First-principles data

According to DFT-r2SCAN, a (001)-oriented intermetallic Sc2Mg2Co surface [I4/mmm] (remark: on (001), C next to Mg, H to Sc) has an adsorption energy ΔE_ads of CH4 dissociated into neighboring fragments, calculated with r2SCAN of 0.40 eV. At the DFT-r2SCAN level, the (010) surface of MgZn2Te3 [Cc] (remark: on (010), C next to Zn, H to Te) shows an adsorption energy ΔE_ads of CH4 dissociated into neighboring fragments, calculated with r2SCAN of 1.70 eV. At the DFT-r2SCAN level, a (131)-oriented intermetallic MgPd4Cu surface [Cmmm] (remark: on (131), nearest to Pd) shows an adsorption energy ΔE_ads of CH4 dissociated into neighboring fragments, calculated with r2SCAN of 0.37 eV. According to DFT-r2SCAN, a (10-10)-oriented intermetallic YCo3Ni2 surface [P6/mmm] (remark: on the YCo side of (10−10), next to Co and Y) has an adsorption energy ΔE_ads of CH4 dissociated into neighboring fragments, calculated with r2SCAN of -0.87 eV. At the DFT-r2SCAN level, the (010) surface of cesium gallium telluride (CsGaTe2) [C2/c] (remark: on (010), C next to Ga, H to Cs and Te) shows an adsorption energy ΔE_ads of CH4 dissociated into neighboring fragments, calculated with r2SCAN of 2.38 eV. At the DFT-r2SCAN level, a (001)-oriented strontium dioxide surface [I4/mmm] (remark: on (001), next to O) shows an adsorption energy ΔE_ads of CH4 dissociated into neighboring fragments, calculated with r2SCAN of -1.59 eV.